Calculated properties

crystal, symmetry, system, theory, remark, result
scandium(III) telluride (Sc₂Te₃), "Fddd, no. 70", "(001)-oriented surface, t_film = 6.1 Å", DFT (PBEsol), -, computed smallest direct gap 0.482 eV
Ca₂N₂I (010) surface, "C2/c, no. 15", t_film = 4.1 Å, PET-OMat-S (machine-learned potential), -, surface energy 0.50 J/m²
Mg-Pt-Zn-In compound Mg₂Pt₂ZnIn, "P4̄m2, no. 115", -, HSE06 hybrid DFT, -, volume 20.0 Å³ per atom
Pb5Se2Te3, Immm, "(100) surface, 4.4 Å film", r2SCAN+rVV10, "doubtful: the cells may differ in a second way, such as a distortion that only some of them made, so their differences needn't come from the stated change", ionization potential 4.66 eV
Ga₃Al₅As₇Sb, "Cm, no. 8", "Sn_{Ga} (site 2 of 3), sublattice concentration 1/6", r2SCAN meta-GGA, -, lattice constant a 13.49 Å; lattice constant b 4.115 Å; lattice constant c 14.09 Å; mean distance from the doped site to its 4 nearest neighbours 2.657 Å; change in volume per atom 2.038 %
Ge₂O₃, -, "V_{Ge}[0] (3-fold site) in a sheet, 30-atom supercell, Ge-rich conditions", DFT (PBEsol), -, defect formation energy 3.12 eV
Mg2YIn3, Cmmm, "(100) surface, 6.8 Å film", PET-OMAD-S (machine-learned potential), -, surface energy 0.80 J/m²
Fe-Co-Ni compound FeCo₂Ni₂, "I4mm, no. 107", -, HSE06 hybrid DFT, -, density of states within about 0.4 eV of the Fermi level 0.422 states/eV per atom; spin polarisation near the Fermi level -47.47 %; largest spin moment on one atom 3.198 μB
WC-type hafnium monosulfide, -, -, r2SCAN meta-GGA, -, density of states within about 0.4 eV of the Fermi level 0.098 states/eV per atom
In₈PAs₃Sb₄, "R3m, no. 160", "Sb_{As}[0] (site 2 of 3), pure-element reservoirs, 48-atom supercell", SevenNet-l3i5 (machine-learned potential), -, defect formation energy 0.13 eV
TaPtSe3Te, Cm, "sheet, 4 layers", HSE06+D3(BJ), doubtful, work function 4.29 eV
Pb₅S₃SeTe (100) surface, "Imm2, no. 44", t_film = 8.5 Å, HISS+SOC, -, electron affinity 3.85 eV
HfTiS₂Se₂, "C2/m, no. 12", -, HSE06+D3(BJ), -, computed widest gap near the Fermi level 0.364 eV; computed gap between filled and empty levels 0.364 eV
RbBr2Cl, Cm, "(010) surface, 5.1 Å film", mTASK, -, ionization potential 7.10 eV
sodium lithium zinc oxide (NaLiZnO₂), "C2/m, no. 12", "(100)-oriented surface, t_film = 15.8 Å", HSE06 hybrid DFT, -, surface energy 0.48 J/m²
Co3Ag3Cu, R3m, -, PET-OMat-S (machine-learned potential), without LO-TO splitting, top optical phonon 266 cm⁻¹